First-principles data

According to r2SCAN+U with independent particles and r2SCAN+U's gap, where absorption reaches 1 per μm, Y2W2O7 in C2/m (remark: by direct transitions alone, 0.09 eV above the indirect gap) has a photon energy at which the absorption coefficient reaches 1 μm⁻¹ of 1.51 eV.